Relaxed structures from a DFT study of the reaction As-Se + HCl → As-Cl + H-Se of one molecule with one As-Se bond in amorphous As2Se3

They can include metastable forms, forms that only their symmetry keeps from distorting, and reference structures, such as a clean host or a free molecule. Many lattices were held, and may come from another functional. Learned potentials proposed many of the starting structures, and made any amorphous part.

A cell of the film with the gas or its products, at a minimum along the reaction's path (42 As, 1 Cl, 1 H and 63 Se atoms), relaxed in r2SCAN+rVV10:
107
Lattice="14.1079 -0.1771 -0.0477 -0.1862 14.6482 0.2747 -0.0532 0.2652 14.6009" pbc="T T T"
As 3.1 4.872 0.096
As 3.118 11.631 0.501
As 9.761 6.241 0.769
Se 0.195 6.263 0.845
Se 4.83 9.982 0.931
As 10.614 12.477 0.885
Se 2.444 6.987 1.093
Se 8.691 0.427 1.265
Se 2.531 0.42 1.459
As 12.435 0.682 1.507
As 4.601 1.668 1.494
Cl 7.274 3.548 1.507
Se 12.431 11.07 1.656
H 6.012 3.961 1.771
Se 10.55 8.246 1.791
As 0.157 12.841 2.032
Se 3.922 3.975 2.167
Se 8.738 11.431 2.156
Se 5.489 13.314 2.208
Se 6.758 6.68 2.277
Se 1.69 10.979 2.353
Se 13.599 2.408 2.72
As 10.395 1.417 2.753
As 7.737 13.556 3.171
Se 11.253 5.219 3.543
As 12.113 7.475 3.498
As 7.111 8.613 3.657
As 1.048 1.166 3.977
Se 4.805 9.501 3.991
As 7.776 5.344 4.104
As 4.168 13.435 4.233
Se -0.141 13.594 4.33
Se 4.253 1.229 4.441
Se 3.201 6.748 4.694
Se 10.281 14.352 4.676
As 1.872 4.73 5.034
As 6.575 1.742 5.144
Se 10.85 8.617 5.223
Se 13.779 10.268 5.209
Se 6.065 4.12 5.333
As 12.227 4.453 5.641
Se 7.309 7.2 5.594
Se 5.889 12.879 5.812
Se 0.034 6.085 5.892
Se 9.455 2.656 6.029
As 1.959 10.564 6.06
Se 0.112 1.769 6.153
Se 4.966 9.461 6.312
As 12.852 8.579 6.613
As 10.897 0.876 6.731
Se 2.981 4.046 7.04
As 3.684 7.466 6.961
Se 10.956 5.741 7.254
As 10.922 11.539 7.387
Se 6.289 1.319 7.534
As 2.123 1.795 7.456
Se 8.568 10.867 7.49
As 4.574 14.092 7.469
Se 1.61 12.438 7.587
Se 1.793 8.833 7.725
As 9.713 3.886 8.155
Se 9.082 14.245 8.263
As 8.855 8.777 8.643
Se 12.001 9.761 8.558
Se 6.435 8.48 8.787
As 13.829 4.002 8.912
Se 11.344 2.407 9.05
Se 5.05 12.588 9.303
Se 12.675 14.018 9.449
Se 1.412 5.952 9.532
As 10.577 12.78 9.482
Se 1.103 2.244 9.565
As 2.776 11.737 9.562
Se 6.096 4.493 10.308
Se 9.357 6.112 10.526
Se 3.928 7.511 10.725
Se 1.918 13.709 10.715
Se 6.442 0.714 10.795
As 8.578 1.921 10.761
Se 9.014 9.777 10.862
As 13.815 12.621 11.04
Se 12.825 4.375 11.063
As 6.268 8.112 11.121
As 4.14 5.224 11.555
As 7.516 13.407 11.632
As 0.673 5.879 11.793
Se 13.866 7.92 11.81
As 7.648 5.248 12.01
As 10.13 7.921 12.004
Se 5.695 10.271 12.046
Se 9.499 14.709 12.095
As 13.139 1.298 12.311
Se 8.608 3.201 12.8
Se 1.127 2.489 13.05
Se 13.316 13.621 13.226
Se 2.107 10.546 13.3
As 4.02 9.084 13.451
Se 9.899 11.533 13.494
As 2.544 0.647 13.579
Se 4.511 2.028 13.616
Se 5.173 5.76 13.694
Se 8.473 7.861 13.769
Se 11.612 5.906 13.946
Se 6.547 13.244 13.865
As 12.977 7.92 14.043
Se 11.706 2.069 14.122
As 7.58 11.145 14.4

A cell of the film with the gas or its products, at a minimum along the reaction's path (42 As, 1 Cl, 1 H and 63 Se atoms), relaxed in r2SCAN+rVV10:
107
Lattice="14.1079 -0.1771 -0.0477 -0.1862 14.6482 0.2747 -0.0532 0.2652 14.6009" pbc="T T T"
As 3.109 11.667 0.495
As 9.63 6.233 0.838
Se 0.125 6.243 0.923
Se 4.767 9.945 0.859
Se 2.35 7.045 1.044
As 10.667 12.46 0.975
Se 8.778 0.421 1.219
Cl 7.25 3.459 1.25
H 7.764 2.205 1.297
Se 2.538 0.421 1.472
As 12.479 0.681 1.545
As 4.53 1.857 1.529
Se 12.436 11.045 1.77
Se 10.41 8.22 1.92
Se 3.66 4.044 2.132
As 0.159 12.848 2.082
Se 6.443 6.495 2.159
Se 8.704 11.496 2.225
Se 5.481 13.423 2.168
Se 1.707 10.995 2.362
As 10.454 1.433 2.781
Se 13.6 2.427 2.774
As 7.694 13.63 3.185
As 7.006 8.5 3.36
As 12.042 7.445 3.564
Se 11.15 5.209 3.7
As 7.668 5.25 3.909
Se 4.791 9.49 3.931
As 1.073 1.187 4.002
As 4.13 13.498 4.184
Se -0.107 13.611 4.383
Se 4.232 1.273 4.474
Se 3.212 6.742 4.682
Se 10.258 14.396 4.715
As 1.918 4.713 5.096
As 6.559 1.743 5.152
Se 13.861 10.255 5.202
Se 7.434 7.196 5.335
Se 10.895 8.65 5.324
Se 6.081 4.119 5.359
As 12.248 4.459 5.741
Se 5.848 12.877 5.748
Se 0.064 6.087 5.91
Se 9.46 2.688 6.116
As 2.036 10.602 6.053
Se 0.171 1.807 6.197
Se 5.094 9.416 6.238
As 12.934 8.599 6.648
As 10.926 0.926 6.816
As 3.768 7.466 6.923
Se 3.033 4.092 7.113
Se 11.046 5.754 7.401
As 10.994 11.55 7.394
Se 6.321 1.273 7.537
As 2.172 1.845 7.52
Se 8.637 10.876 7.54
As 4.577 14.069 7.454
Se 1.623 12.446 7.598
Se 1.917 8.873 7.719
As 9.725 3.925 8.235
Se 9.119 14.217 8.27
Se 12.101 9.802 8.585
As 8.935 8.803 8.721
Se 6.524 8.438 8.752
As 13.797 4.037 8.976
Se 11.324 2.384 9.113
Se 5.087 12.505 9.227
Se 1.205 6.133 9.539
As 10.645 12.781 9.492
Se 12.729 14.048 9.467
Se 1.144 2.323 9.624
As 2.798 11.747 9.573
Se 6.154 4.455 10.335
Se 9.376 6.184 10.602
Se 3.928 7.427 10.582
As 8.576 1.833 10.66
Se 1.979 13.764 10.688
Se 6.404 0.669 10.817
Se 9.021 9.836 10.926
As 13.895 12.645 11.037
Se 12.804 4.343 11.148
As 6.226 8.064 11.083
As 4.146 5.185 11.504
As 7.488 13.364 11.617
As 0.614 5.923 11.833
Se 13.737 7.929 11.932
As 7.698 5.193 12.043
Se 5.638 10.229 11.987
Se 9.498 14.653 12.043
As 10.065 7.983 12.13
As 13.16 1.27 12.337
Se 8.751 3.134 12.671
Se 1.122 2.495 13.083
Se 13.383 13.595 13.244
Se 2.044 10.666 13.272
As 3.91 9.123 13.366
As 2.582 0.678 13.6
Se 4.497 2.128 13.648
Se 5.095 5.813 13.647
Se 9.938 11.513 13.593
Se 8.352 7.868 13.843
Se 6.565 13.241 13.869
Se 11.486 5.874 14.045
Se 11.717 2.024 14.149
As 12.852 7.881 14.163
As 7.617 11.172 14.472
As 2.934 5.198 14.625

A cell of the film with the gas or its products, at a minimum along the reaction's path (42 As, 1 Cl, 1 H and 63 Se atoms), relaxed in r2SCAN+rVV10:
107
Lattice="14.1079 -0.1771 -0.0477 -0.1862 14.6482 0.2747 -0.0532 0.2652 14.6009" pbc="T T T"
As 3.122 11.668 0.427
As 9.721 6.177 0.806
Se 4.792 9.954 0.772
As 10.655 12.455 0.849
Se 0.181 6.24 0.934
Se 2.411 7.034 1.045
Se 8.718 0.387 1.201
Se 2.62 0.375 1.45
As 12.412 0.666 1.521
As 4.628 1.818 1.503
Se 12.434 11.065 1.708
Se 10.469 8.181 1.883
Cl 7.345 3.379 1.977
As 0.161 12.859 2.009
Se 3.62 3.954 2.136
Se 6.408 6.493 2.078
Se 8.739 11.377 2.058
Se 5.495 13.353 2.128
Se 1.718 11.009 2.298
As 10.355 1.435 2.721
Se 13.598 2.406 2.681
As 7.739 13.509 3.075
As 6.994 8.551 3.232
As 7.808 5.282 3.569
As 12.081 7.444 3.565
Se 11.219 5.19 3.673
As 1.077 1.198 3.924
Se 4.78 9.511 3.887
H 5.148 4.168 4.208
As 4.188 13.454 4.165
Se -0.089 13.62 4.316
Se 4.241 1.242 4.434
Se 3.183 6.744 4.645
Se 10.235 14.389 4.678
As 1.837 4.744 5.045
As 6.578 1.618 5.133
Se 7.666 7.36 5.136
Se 13.881 10.277 5.167
Se 6.187 4.118 5.277
Se 10.923 8.631 5.327
Se 5.953 12.98 5.74
As 12.217 4.47 5.769
Se 9.42 2.745 6.04
Se 0.042 6.091 6.002
As 2.064 10.62 6.007
Se 0.149 1.836 6.111
Se 5.1 9.397 6.184
As 12.974 8.639 6.638
As 10.849 0.921 6.675
Se 3.098 4.023 6.945
As 3.755 7.476 6.89
Se 10.943 5.78 7.357
As 10.964 11.562 7.387
As 4.588 14.093 7.446
Se 6.326 1.302 7.539
As 2.133 1.835 7.458
Se 1.671 12.478 7.543
Se 8.617 10.858 7.555
Se 1.932 8.909 7.693
As 9.699 3.9 8.228
Se 9.094 14.249 8.24
As 8.948 8.746 8.648
Se 12.114 9.84 8.569
Se 6.549 8.306 8.672
As 13.708 4.054 8.936
Se 11.308 2.404 9.097
Se 5.104 12.565 9.238
Se 12.713 14.08 9.434
Se 1.103 2.366 9.543
Se 1.167 6.149 9.467
As 2.811 11.781 9.541
As 10.625 12.823 9.467
Se 6.14 4.394 10.332
Se 3.935 7.359 10.536
Se 9.37 6.042 10.597
Se 1.969 13.792 10.64
Se 6.448 0.722 10.816
As 8.553 1.98 10.913
Se 9.034 9.719 10.879
As 6.233 8.032 11.016
As 13.89 12.651 10.973
Se 12.823 4.338 11.153
As 4.133 5.133 11.495
As 7.558 13.413 11.574
As 0.67 5.892 11.776
Se 13.808 7.904 11.927
Se 5.612 10.214 11.854
As 7.613 5.239 12.066
As 10.121 7.873 12.057
Se 9.51 14.724 12.124
As 13.201 1.254 12.315
Se 8.509 3.207 12.986
Se 1.173 2.461 13.066
Se 2.05 10.657 13.211
Se 13.395 13.57 13.196
As 3.921 9.127 13.291
Se 9.969 11.5 13.448
As 2.643 0.648 13.579
Se 4.562 2.094 13.623
Se 5.113 5.767 13.635
Se 8.441 7.805 13.802
Se 6.575 13.184 13.79
Se 11.578 5.826 14.038
Se 11.731 2.017 14.101
As 12.913 7.861 14.149
As 7.659 11.112 14.325
As 2.956 5.18 14.631

A cell of the film after the reaction (42 As, 1 Cl, 1 H and 63 Se atoms), relaxed in r2SCAN+rVV10:
107
Lattice="14.1079 -0.1771 -0.0477 -0.1862 14.6482 0.2747 -0.0532 0.2652 14.6009" pbc="T T T"
As 3.118 11.668 0.42
As 9.739 6.174 0.794
Se 4.806 9.975 0.791
As 10.64 12.455 0.845
Se 0.192 6.255 0.919
Se 2.424 7.044 1.049
Se 8.7 0.39 1.201
Se 2.612 0.385 1.445
As 12.401 0.668 1.512
As 4.624 1.819 1.501
Se 12.427 11.067 1.698
Se 10.48 8.18 1.87
Cl 7.353 3.385 2
As 0.152 12.861 2.001
Se 3.626 3.958 2.141
Se 6.424 6.498 2.091
Se 8.732 11.375 2.058
Se 5.486 13.363 2.13
Se 1.712 11.009 2.288
As 10.344 1.439 2.712
Se 13.59 2.401 2.682
As 7.731 13.509 3.077
As 7 8.55 3.261
As 7.813 5.28 3.586
As 12.09 7.441 3.553
Se 11.226 5.186 3.655
As 1.069 1.191 3.922
Se 4.777 9.504 3.896
H 5.148 4.174 4.216
As 4.174 13.458 4.163
Se -0.099 13.614 4.309
Se 4.232 1.246 4.436
Se 3.184 6.735 4.653
Se 10.226 14.391 4.665
As 1.836 4.735 5.045
As 6.57 1.619 5.132
Se 7.649 7.354 5.168
Se 13.882 10.267 5.164
Se 6.184 4.116 5.287
Se 10.926 8.623 5.314
Se 5.929 12.969 5.744
As 12.216 4.465 5.755
Se 9.42 2.735 6.032
Se 0.039 6.087 5.988
As 2.062 10.612 6.009
Se 0.147 1.823 6.113
Se 5.085 9.393 6.195
As 12.972 8.631 6.634
As 10.852 0.915 6.671
As 3.745 7.47 6.901
Se 3.087 4.019 6.955
Se 10.94 5.775 7.34
As 10.965 11.561 7.389
As 4.577 14.1 7.449
Se 6.325 1.299 7.537
As 2.133 1.823 7.456
Se 8.618 10.858 7.549
Se 1.667 12.472 7.544
Se 1.917 8.9 7.694
As 9.705 3.892 8.217
Se 9.094 14.251 8.244
As 8.947 8.742 8.635
Se 12.111 9.833 8.565
Se 6.544 8.318 8.682
As 13.73 4.046 8.925
Se 11.324 2.4 9.074
Se 5.095 12.582 9.25
Se 12.711 14.074 9.433
Se 1.105 2.347 9.543
Se 1.213 6.118 9.475
As 2.808 11.775 9.541
As 10.622 12.821 9.468
Se 6.128 4.407 10.326
Se 9.37 6.029 10.588
Se 3.943 7.391 10.569
Se 1.961 13.775 10.651
Se 6.462 0.731 10.816
As 8.562 1.99 10.936
Se 9.048 9.711 10.868
As 6.252 8.043 11.027
As 13.876 12.647 10.982
Se 12.822 4.343 11.13
As 4.135 5.152 11.505
As 7.568 13.419 11.583
As 0.67 5.887 11.775
Se 13.821 7.906 11.903
Se 5.648 10.227 11.876
As 10.135 7.86 12.04
As 7.606 5.249 12.06
Se 9.512 14.73 12.149
As 13.196 1.267 12.309
Se 8.479 3.22 13.008
Se 1.167 2.472 13.065
Se 2.074 10.633 13.205
Se 13.382 13.582 13.198
As 3.958 9.123 13.311
Se 9.953 11.501 13.443
As 2.634 0.657 13.575
Se 4.557 2.099 13.623
Se 5.129 5.767 13.646
Se 8.459 7.802 13.791
Se 6.564 13.185 13.789
Se 11.599 5.83 14.026
Se 11.727 2.031 14.094
As 12.925 7.871 14.126
As 7.639 11.108 14.324
As 2.967 5.188 14.638

A cell of the film after the gas was taken out (42 As and 63 Se atoms), relaxed in r2SCAN+rVV10:
105
Lattice="14.1079 -0.1771 -0.0477 -0.1862 14.6482 0.2747 -0.0532 0.2652 14.6009" pbc="T T T"
As 3.078 11.667 0.452
As 9.679 6.189 0.822
Se 4.724 9.924 0.773
Se 0.164 6.181 0.933
As 10.64 12.558 0.917
Se 2.401 6.946 1.056
Se 8.54 0.666 1.377
Se 2.572 0.453 1.463
As 12.388 0.727 1.531
As 4.64 1.754 1.474
Se 12.397 11.152 1.753
Se 10.419 8.181 1.928
Se 6.397 6.378 2.018
Se 3.898 3.983 2.1
As 0.156 12.907 2.063
Se 8.717 11.549 2.158
Se 5.48 13.319 2.188
Se 1.674 11.022 2.325
Se 13.57 2.446 2.746
As 10.375 1.519 2.8
As 7.017 8.406 3.166
As 7.687 13.664 3.207
As 12.057 7.417 3.576
As 7.647 5.127 3.747
Se 11.131 5.2 3.72
Se 4.837 9.417 3.838
As 1.054 1.23 3.985
As 4.129 13.433 4.194
Se 4.246 1.215 4.434
Se -0.089 13.642 4.367
Se 3.184 6.731 4.609
Se 10.258 14.413 4.668
As 1.877 4.714 5.034
As 6.566 1.695 5.128
Se 7.524 7.108 5.13
Se 13.922 10.264 5.195
Se 6.091 4.077 5.278
Se 10.944 8.655 5.34
As 12.226 4.446 5.761
Se 5.827 12.845 5.794
Se 0.046 6.076 5.924
As 2.106 10.605 6.027
Se 9.464 2.666 6.098
Se 5.203 9.305 6.136
Se 0.14 1.798 6.185
As 12.988 8.623 6.659
As 10.915 0.895 6.805
As 3.808 7.414 6.847
Se 3.039 4.073 7.017
Se 11.006 5.745 7.401
As 10.987 11.565 7.443
Se 6.337 1.3 7.516
As 2.153 1.846 7.484
As 4.576 14.109 7.464
Se 8.646 10.843 7.556
Se 1.685 12.436 7.588
Se 2.018 8.871 7.685
As 9.713 3.881 8.232
Se 9.109 14.232 8.317
Se 12.134 9.818 8.596
Se 6.559 8.342 8.693
As 8.963 8.765 8.714
As 13.757 4.032 8.945
Se 11.336 2.359 9.081
Se 5.11 12.636 9.307
Se 1.141 6.17 9.488
As 10.639 12.803 9.534
Se 12.734 14.044 9.466
Se 1.149 2.351 9.591
As 2.846 11.766 9.585
Se 6.185 4.396 10.306
Se 3.923 7.33 10.478
Se 9.387 6.071 10.634
Se 1.97 13.765 10.683
Se 6.512 0.76 10.834
Se 9.005 9.762 10.932
As 8.585 2.029 11.043
As 6.189 8.048 11.027
As 13.887 12.638 11.039
Se 12.812 4.325 11.141
As 4.135 5.102 11.42
As 7.596 13.443 11.64
As 0.642 5.893 11.794
Se 5.541 10.217 11.874
Se 9.706 0.112 11.983
Se 13.792 7.906 11.962
As 7.589 5.303 12.068
As 10.105 7.913 12.1
As 13.168 1.273 12.313
Se 1.148 2.471 13.042
Se 8.454 3.303 13.102
Se 13.367 13.596 13.239
As 3.847 9.121 13.292
Se 1.972 10.656 13.258
As 2.572 0.638 13.591
Se 4.525 2.039 13.596
Se 5.061 5.757 13.573
Se 9.943 11.539 13.559
Se 8.407 7.832 13.824
Se 6.546 13.23 13.829
Se 11.543 5.86 14.048
Se 11.732 2.082 14.109
As 12.92 7.858 14.198
As 7.645 11.196 14.452
As 2.966 5.092 14.646

A cell of the film with the gas or its products, at a minimum along the reaction's path (42 As, 1 Cl, 1 H and 63 Se atoms), relaxed in r2SCAN+rVV10:
107
Lattice="14.4986 0.0658 0.3982 0.066 14.5726 -0.5141 0.3982 -0.5143 14.3585" pbc="T T T"
Se 7.144 10.13 -0.145
Se 4.572 5.641 0.177
As 11.75 3.549 0.345
Se 7.711 3.19 0.509
Se 8.346 13.738 0.534
As 0.941 14.073 0.543
Se 12.274 7.193 0.872
As 14.39 6.123 1.309
As 8.703 8.679 1.308
Se 3.231 14.215 1.298
Se 2.651 3.412 1.5
Se 0.218 11.929 1.463
Se 11.018 1.627 1.61
Se 13.726 3.791 1.687
Se 9.878 10.695 1.824
Se 3.727 10.347 1.885
As 4.915 4.161 2.02
As 6.797 13.032 2.227
As 8.923 2.405 2.493
As 3.327 8.072 2.697
As 9.655 4.807 2.765
Se 6.719 8.452 2.78
Se 1.001 8.612 2.956
Se 5.877 0.643 3.274
Se 11.406 13.319 3.281
As 5.363 10.48 3.62
Se 14.475 6.583 3.68
Se 10.059 7.886 3.702
As 2.101 3.777 3.837
Se 7.535 5.15 3.853
As 13.719 12.819 3.899
As 2.18 -0.107 3.977
Se 4.057 5.18 4.113
Se 8.085 13.028 4.274
Se 11.178 4.619 4.619
Se 13.706 1.845 4.73
As 7.982 7.451 4.656
Se 3.717 12.995 4.668
Se 13.109 10.656 4.799
Se 4.236 8.768 4.895
Se 3.143 1.847 5.005
As 11.287 2.247 5.014
As 10.898 11.659 4.995
As 1.855 11.631 5.451
As 6.529 0.174 5.651
Se 7.86 2.16 5.753
Se 7.751 10.391 6.44
Se 11.207 13.346 6.722
Se 0.78 13.308 6.866
As 2.317 4.45 7.042
Se 2.549 6.827 7.016
As 14.01 2.111 7.112
As 6.076 11.91 7.166
Se 11.641 2.452 7.436
Se 14.413 4.497 7.373
Se 11.25 6.784 7.392
Se 2.988 10.707 7.369
Se 8.343 4.755 7.689
Se 7.599 13.7 7.883
Se 14.257 8.907 7.95
As 8.252 2.376 8.123
Se 10.86 10.053 8.107
Se 3.803 -0.066 8.299
As 7.946 8.946 8.418
As 12.23 12.032 8.45
As 2.369 12.759 8.608
As 1.016 7.241 8.828
Se 5.554 8.651 8.768
As 10.335 5.205 8.964
Se 6.025 2.454 9.061
As 12.195 8.29 9.06
Se 2.85 4.096 9.398
As 5.623 10.923 9.488
As 5.756 0.154 9.751
Se 7.931 10.655 10.113
As 0.81 3.226 10.224
Se 2.486 8.618 10.181
Se 11.171 13.325 10.189
Se 9.305 6.826 10.49
Se 1.432 0.921 10.81
Se 5.342 5.779 10.805
Se 13.892 10.897 10.999
Se 8.881 3.563 11.491
As 13.208 13.218 11.511
As 3.885 13.583 11.616
As 3.364 6.811 11.662
Se 12.245 5.236 11.778
Se 8.127 0.16 12.133
As 6.635 7.426 12.099
As 9.917 5.531 12.433
H 1.606 8.892 12.449
Se 1.345 3.935 12.461
Se 11.373 8.833 12.674
Se 1.817 12.746 12.675
Se 5.714 12.474 12.764
Se 4.441 1.195 12.866
Se 12.971 1.633 12.883
As 13.125 7.159 12.91
Se 4.627 8.48 12.873
As 0.824 1.631 13.062
As 9.522 1.884 13.089
As 13.246 10.376 13.274
Cl 1.517 8.69 13.745
Se 12.364 12.58 13.694
As 6.445 0.11 13.915
Se 7.143 5.979 14.033
As 9.468 11.041 14.032

A cell of the film with the gas or its products, at a minimum along the reaction's path (42 As, 1 Cl, 1 H and 63 Se atoms), relaxed in r2SCAN+rVV10:
107
Lattice="14.4986 0.0658 0.3982 0.066 14.5726 -0.5141 0.3982 -0.5143 14.3585" pbc="T T T"
Se 4.505 5.59 0.192
As 12.793 10.333 0.155
As 11.876 3.436 0.428
Se 7.768 3.258 0.548
Se 8.457 13.73 0.515
As 0.992 13.962 0.545
Se 12.496 6.973 0.835
As 0.101 5.859 0.976
As 8.711 8.692 1.189
Se 3.278 14.202 1.268
Se 2.725 3.372 1.546
Se 11.018 1.565 1.68
Se 9.983 10.661 1.694
Se 0.443 11.83 1.661
Se 13.856 3.623 1.795
Se 3.869 10.328 1.908
As 4.97 4.175 2.051
As 6.988 12.965 2.262
As 8.95 2.428 2.54
As 3.474 8.038 2.696
As 9.765 4.794 2.802
Se 6.858 8.52 2.828
Se 1.13 8.544 2.903
Se 5.924 0.53 3.235
Se 0.138 6.451 3.322
Se 11.544 13.253 3.28
Se 10.271 7.903 3.624
As 5.443 10.484 3.693
As 2.229 -0.025 3.937
As 2.198 3.747 3.904
Se 7.653 5.244 3.858
As 13.818 12.767 4.013
Se 4.109 5.198 4.159
Se 8.25 13.139 4.32
As 8.229 7.526 4.643
Se 11.254 4.569 4.678
Se 3.651 13.024 4.675
Se 4.363 8.71 4.909
Se 13.148 10.632 4.916
Se 13.623 1.743 5.018
Se 3.345 1.837 4.951
As 10.924 11.636 5.011
As 11.211 2.211 5.15
As 1.748 11.762 5.475
As 6.542 0.173 5.64
Se 7.685 2.281 5.774
Se 7.72 10.416 6.456
Se 11.084 13.322 6.767
Se 2.55 6.676 6.905
As 2.057 4.348 6.981
Se 0.777 13.407 6.996
As 6.082 11.967 7.184
Se 2.987 10.745 7.285
As 13.786 2.183 7.383
Se 14.162 4.581 7.447
Se 11.067 6.773 7.385
Se 11.403 2.431 7.598
Se 14.219 8.719 7.686
Se 8.119 4.892 7.806
Se 7.616 13.758 7.914
Se 10.862 10.028 8.031
As 8.117 2.495 8.147
Se 3.844 -0.035 8.31
As 7.925 8.962 8.431
As 12.222 11.997 8.446
As 2.463 12.774 8.615
As 1.024 7.204 8.695
Se 5.525 8.666 8.797
As 12.201 8.256 8.941
As 10.143 5.299 9.047
Se 5.945 2.497 9.178
Se 2.687 4.024 9.323
H 0.491 11.237 9.438
As 5.613 10.946 9.506
As 5.769 0.168 9.795
Se 2.444 8.688 9.945
Se 7.921 10.68 10.115
As 0.733 3.054 10.242
Se 11.225 13.061 10.38
Se 9.27 6.977 10.623
Se 13.984 10.644 10.701
Se 1.474 0.803 10.881
Se 4.91 5.792 10.978
Se 8.739 3.685 11.581
As 13.348 12.791 11.584
As 2.939 7.019 11.653
As 3.98 13.577 11.651
Se 12.132 5.044 11.763
As 6.25 7.502 12.085
Se 8.219 0.225 12.16
Se 1.316 3.861 12.438
As 9.89 5.601 12.512
Se 11.896 8.704 12.725
Se 1.939 12.662 12.682
As 13.397 6.789 12.844
Se 5.837 12.494 12.786
Se 4.511 1.195 12.917
Se 4.243 8.6 12.923
Se 13.07 1.434 13.034
As 0.915 1.546 13.141
As 9.558 2.008 13.092
Cl 0.766 9.242 13.335
As 6.537 0.137 13.938
As 9.566 11.08 13.931
Se 12.772 12.139 13.854
Se 6.963 6.149 14.015
Se 7.64 9.623 14.107

A cell of the film after the reaction (42 As, 1 Cl, 1 H and 63 Se atoms), relaxed in r2SCAN+rVV10:
107
Lattice="14.4986 0.0658 0.3982 0.066 14.5726 -0.5141 0.3982 -0.5143 14.3585" pbc="T T T"
As 12.776 10.298 0.106
Se 4.487 5.589 0.189
As 11.878 3.464 0.448
Se 7.762 3.254 0.548
Se 8.488 13.71 0.517
As 0.983 13.97 0.581
Se 12.499 6.966 0.817
As 0.106 5.859 0.977
As 8.707 8.673 1.154
Se 3.272 14.211 1.281
Se 2.732 3.363 1.542
Se 10.023 10.619 1.643
Se 11.014 1.578 1.681
Se 0.467 11.811 1.654
Se 13.861 3.63 1.812
Se 3.895 10.31 1.885
As 4.97 4.178 2.046
As 7.007 12.941 2.251
As 8.941 2.423 2.544
As 3.495 8.026 2.687
As 9.761 4.786 2.817
Se 6.883 8.527 2.824
Se 1.152 8.545 2.884
Se 5.926 0.501 3.214
Se 11.561 13.225 3.235
Se 0.147 6.461 3.318
Se 10.302 7.885 3.61
As 5.446 10.481 3.689
As 2.204 3.73 3.901
Se 7.658 5.25 3.877
As 2.232 -0.02 3.951
As 13.828 12.716 4.003
Se 4.103 5.196 4.158
Se 8.252 13.127 4.318
As 8.261 7.537 4.636
Se 11.261 4.542 4.684
Se 3.633 13.007 4.683
Se 13.125 10.565 4.844
Se 3.373 1.837 4.946
Se 4.377 8.701 4.899
As 10.922 11.597 4.934
Se 13.61 1.702 5.056
As 11.201 2.185 5.156
As 1.709 11.787 5.497
As 6.524 0.151 5.626
Se 7.649 2.268 5.762
Se 7.698 10.411 6.449
Se 11.154 13.278 6.707
Se 2.479 6.675 6.862
As 1.996 4.347 6.951
Se 0.765 13.437 7.025
As 6.049 11.96 7.17
Se 2.93 10.73 7.292
As 13.75 2.176 7.417
Se 14.102 4.577 7.442
Se 11.036 6.738 7.375
Se 11.363 2.385 7.612
Se 14.159 8.723 7.677
Se 8.086 4.876 7.798
Se 7.59 13.743 7.898
Se 10.799 9.989 8.02
As 8.08 2.48 8.136
Se 3.818 -0.073 8.313
As 7.887 8.951 8.421
As 12.227 11.922 8.351
As 0.968 7.197 8.669
As 2.41 12.737 8.661
Se 5.486 8.661 8.775
As 12.155 8.226 8.932
As 10.109 5.268 9.04
Se 5.918 2.487 9.179
Se 2.651 4.02 9.287
As 5.574 10.94 9.488
As 5.739 0.153 9.781
Se 2.407 8.666 9.914
Se 7.879 10.666 10.108
As 0.711 3.052 10.238
Se 11.338 13.083 10.268
Se 14.356 10.962 10.493
Se 9.252 6.961 10.609
Se 1.479 0.809 10.885
Se 4.874 5.777 10.961
H 0.468 10.518 11.389
Se 8.73 3.677 11.586
As 2.904 7.005 11.639
As 13.395 12.892 11.572
As 3.999 13.604 11.665
Se 12.118 5.021 11.75
As 6.216 7.486 12.057
Se 8.252 0.217 12.158
Se 1.31 3.869 12.426
As 9.883 5.6 12.504
Se 11.945 8.688 12.646
Se 1.94 12.725 12.706
As 13.407 6.754 12.822
Se 5.85 12.493 12.778
Se 4.552 1.212 12.934
Se 4.212 8.588 12.899
Se 13.063 1.458 13.058
As 0.915 1.557 13.143
As 9.568 2.013 13.098
Cl 0.812 9.222 13.302
Se 12.803 12.095 13.824
As 6.574 0.128 13.939
As 9.591 11.069 13.903
Se 6.94 6.154 13.997
Se 7.667 9.608 14.072
